Simulation summary

[LDA] YCo2AlC (Cmcm, #63), (100)-oriented surface, 5.7 Å film (remark: doubtful: it includes the strain energy of another functional's geometry): surface energy σ = 2.5 J/m²
[MS0] A15 molybdenum, (001)-oriented surface, 8.1 Å film (remark: doubtful: it includes the strain energy of another functional's geometry): surface energy σ = 3.1 J/m²; vs expt.: Mo (phase not stated): mean surface energy 1.96 J/m² (at the melting point)
[HSEsol] Nb2WTiO8 (Cmmm), (100) surface, 6.8 Å film (remark: doubtful: it includes the strain energy of another functional's geometry): surface energy σ = 1.0 J/m²
[PET-OMat-S (machine-learned potential)] Ta5W (P4/mmm), (110) surface, 4.6 Å film: surface energy σ = 2.4 J/m²
[LDA] Cu7Zn2Ga2 (Imm2, #44), (010)-oriented surface, 10.8 Å film (remark: doubtful: it includes the strain energy of another functional's geometry): surface energy σ = 1.9 J/m²
[PBEsol] V4Mo3 (R-3m), (0001) surface, 18.6 Å film: surface energy σ = 3.2 J/m²
[HSE06] PdTe5 (P2/m, #10), (100)-oriented surface, 5.1 Å film (remark: doubtful: it includes the strain energy of another functional's geometry): surface energy σ = 0.3 J/m²
[PBEsol] PdCuAl2 (Fm-3m, #225), (110)-oriented surface, 8.5 Å film: surface energy σ = 1.3 J/m²